Simulation summary

SiO₂/Si₃N₄, Si atom (bonded to 3 N at 1.79 to 2.07 Å; 3.5 Å from the defect's centre; 6.2 Å into the amorphous Si3N4 from the interface) at an N vacancy (charge -3; 4.6 Å into the amorphous Si3N4 from the interface) in a stack / PBEsol ΔSCF on HSE06 geometries (remark: atoms' shifts narrowly missed their lab check; one small model of the interface; atoms move off their sites; the frozen core made Si's shifts 12% too large in test molecules) / core-hole screening part of the silicon 2p XPS peak shift from the mean position inside the defect-free amorphous Si₃N₄ layer -0.20 eV
diamond cubic silicon, H interstitial defect, charge +1, atom: Si with 1 H at 1.59 Å and 3 Si at 2.34 Å, 1.6 Å from the defect / r²SCAN ΔSCF (remark: such values missed their lab check; one k-point can split like atoms by about 0.3 eV; the frozen core may make Si's shifts 10 to 20% too large; less sure, as charge may have moved towards the hole) / final-state term of the Si 2p CLS (referenced to the defect-free bulk) -0.04 eV